Within DFT (LDA), Cr₂Se₃ [R3̄] (fixed Cr₂S₃ cell) is found to have a ⟨d_NN⟩ of 2.325 Å and a mean Se-site bond distance (CN = 4) of 2.364 Å.

Within PBE+D3(BJ), alpha-SnO [P4/nmm] (+3.6% biaxial (001) strain at constant perpendicular cell length) is found to have a ⟨d_NN⟩ of 2.281 Å, a smallest first-neighbour distance of tin of 2.281 Å and a longest center-to-vertex distance in the Sn coordination polyhedron of 2.281 Å.

Ta₃NbV₂N₆ [P321] (+1.6% biaxial (0001) strain at constant perpendicular cell length) was studied in DFT-PBEsol, where its ⟨d_NN⟩ equals 2.068 Å, its smallest first-neighbour distance of vanadium equals 2.118 Å and its longest center-to-vertex distance in the V coordination polyhedron equals 2.130 Å.

Ca₂MgZnN₂I₂ [Cmm2] (fixed Ca₂MgCdN₂I₂ cell) was studied in DFT-PBEsol, where its ⟨d_NN⟩ equals 2.309 Å and its mean Zn-site bond distance (CN = 2) equals 1.933 Å.

Within DFT-r2SCAN, TaMo₃As₄ [Cmc2₁] (+6.75% shear deformation between [001] and [010]) is found to have a ⟨d_NN⟩ of 2.521 Å, a smallest first-neighbour distance of arsenic of 2.481 Å and a longest center-to-vertex distance in the As coordination polyhedron of 3.057 Å.

Within PBE+D3(BJ), CuAlAsI [R3m] (fixed CuAlAsBr cell) is found to have a ⟨d_NN⟩ of 2.483 Å and a mean I-site bond distance (CN = 3) of 2.808 Å.

Cs₆OCl₄ [R3̄c] (fixed Cs₆OBr₄ cell) was studied in DFT-PBEsol, where its ⟨d_NN⟩ equals 3.101 Å and its average distance from the Cl site to its first coordination shell equals 3.685 Å.

Hf₂SeSF₄ [P4/mmm] (+1.8% shear deformation between [001] and [110]) was studied in DFT-PBE, where its ⟨d_NN⟩ equals 2.178 Å, its smallest first-neighbour distance of sulfur equals 2.418 Å and its longest center-to-vertex distance in the S coordination polyhedron equals 2.424 Å.